* InGeTe (space group R-3m): optB86b-vdW formation energy -0.16 eV/atom
* In2YN3 (space group P63mc): DFT-r2SCAN formation energy -0.66 eV/atom
* CdPrCaSbO6 (space group Pc): DFT-r2SCAN formation energy -2.47 eV/atom
* Rh2Si2Se (space group P-4m2), no spin: r2SCAN+rVV10 formation energy -0.53 eV/atom
* MnCuNdTe3 (space group Cmcm): DFT-r2SCAN formation energy -0.88 eV/atom
* Zn2N (space group R-3m): DFT-r2SCAN formation energy 0.08 eV/atom
* Cr5B (space group I-4m2): DFT-r2SCAN formation energy -0.13 eV/atom
* Al4Cu2Fe3Mg (space group P4/mmm), no spin: r2SCAN+rVV10 formation energy -0.13 eV/atom
* beryllium monoxide (space group F-43m): r2SCAN+rVV10 formation energy -3.02 eV/atom [experiment: BeO (bromellite, P63mc): formation enthalpy = -145.7 kcal/mol]
* magnesium metasilicate (space group P-1): DFT-r2SCAN formation energy -3.05 eV/atom [experiment: MgSiO3 (phase not stated): formation enthalpy = -1548 kJ/mol (298 K)]
* Au2O2F6 (space group P-1): r2SCAN+rVV10 formation energy -0.94 eV/atom
* Ti3WN6 (space group P63/mcm): DFT-r2SCAN formation energy -0.93 eV/atom